Task: estimate the DFT-LDA result for monoclinic ordered PtS0.75Se0.75Te0.5 (space group Pm, No. 6) (remark: doubtful: it includes the strain energy of another functional's geometry).
Answer: ΔEf -0.23 eV per atom

Task: estimate the r2SCAN meta-GGA result for NaInTe2 (space group I4/mcm) (at 0.5 GPa).
Answer: effective mass of electrons 0.25 m_0

Q: What does DFT-LDA give for hexagonal KZnCO3F (space group P-6m2, No. 187) (remark: doubtful)?
A: The reciprocal of the direction-averaged inverse hole effective mass is 2.345 m_0.

Task: estimate the GGA-PBEsol result for Hg2SSe (space group Cm) (-1.2% biaxial strain in the (001) plane).
Answer: strain energy per atom 1.657 meV atom⁻¹ and mean in-plane stress σ∥ (positive = tensile) -0.732 GPa

Task: estimate the PET-OMat-S (machine-learned potential) result for GaB5P6 (space group P31m).
Answer: frequency of the lowest Γ-point optical mode (negative values denote imaginary frequencies) 150.3 cm-1

Task: estimate the GGA-PBE result for TiMoCN (space group P3m1) (+1% uniaxial strain along [1-100]).
Answer: unit cell dimension a 2.955 angstrom, lattice parameter c 11.04 angstrom, crystal density 6.799 g/cm3, average nearest-neighbor distance 2.161 angstrom, d_min(Ti–first shell) 2.127 angstrom and longest Ti bond length in the first coordination shell 2.242 angstrom

Task: estimate the GGA-PBE result for orthorhombic CoB (space group Pnma, No. 62) (+2% uniaxial strain along [100], other dimensions held) (remark: doubtful).
Answer: density of electronic states g(E) within roughly 0.2 eV on either side of the Fermi level 0.224 states/eV per atom

Task: estimate the GGA-PBEsol result for tetragonal InAuO (space group P4/mmm, No. 123).
Answer: density of electronic states g(E) within roughly 0.2 eV on either side of the Fermi level 0.345 states/eV per atom and ⟨vF⟩ 6.177 10⁵ m/s

Q: What does MACE-MPA-0 (machine-learned potential) give for orthorhombic TaNb5N6 (space group Pmm2, No. 25) (+2% uniaxial strain along [100])?
A: The strain energy per atom is 6.764 meV atom⁻¹ and the uniaxial tensile stress (negative in compression) is 9.849 GPa.

Q: What does r2SCAN+rVV10 give for trigonal ordered In0.625Al0.375N (space group P3m1, No. 156) (on the lattice of Ga5Al3N8)?
A: The computed Eg^dir is 1.317 eV.

Task: estimate the DFT-LDA result for orthorhombic Co2NiPt2CuAl6 (space group Pmm2, No. 25).
Answer: computed Eg 0.00 eV

Q: What does GGA-PBEsol give for tetragonal SnSi5 (space group I-4m2, No. 119)?
A: The elastic Debye temperature θD is 466.9 K.

Q: What does rSCAN give for monoclinic ordered Mg0.375Zn0.625Te (space group Pm, No. 6) (remark: doubtful: it includes the strain energy of another functional's geometry)?
A: The energy per atom referenced to the Pmm2-ordered phase with 54% unlike pairs is -2.877 meV atom⁻¹.

Q: What does GGA-PBE give for tetragonal Sr2TiRuO6 (space group I4/m, No. 87) (+1% biaxial strain in the (001) plane)?
A: The unit cell dimension a is 5.629 angstrom, the lattice parameter c is 7.864 angstrom, the crystal density is 5.600 g/cm3, the average nearest-neighbor distance is 2.119 angstrom, the d_min(O–first shell) is 1.952 angstrom and the longest O bond length in the first coordination shell is 2.003 angstrom.

Q: What does MACE-MPA-0 (machine-learned potential) give for cubic MgPbO3 (space group Pm-3m, No. 221) (remark: without LO-TO splitting)?
A: The maximum zone-center phonon frequency (no LO-TO splitting) is 727 cm-1.

Task: estimate the HSE06@PBE result for monoclinic Mg6SnZnSe8 (space group C2/m, No. 12).
Answer: computed Eg^dir 2.186 eV